formula; space group; case; theory; result
AuCa2O2Br; R-3m; -; MACE-MPA-0 (machine-learned potential); "elastic constant C44 16.48 GPa; Poisson's ratio (Hill average) 0.329; longitudinal speed of sound in a polycrystal 4.066 km/s; transverse speed of sound in a polycrystal 2.054 km/s; elastic Debye temperature 250.8 K"
Mn4Pd3Pt; I4/mmm; -3.6% uniaxial strain along [100], other dimensions held; GGA-PBEsol; "density of states within about 0.4 eV of the Fermi level 0.606 states/eV per atom; highest zone-centre vibration of the computed cell 265.9 cm⁻¹; largest spin moment on one atom 3.536 μB; energy relative to the unstrained cell 14.13 meV/atom; uniaxial stress, positive in tension -9.314 GPa"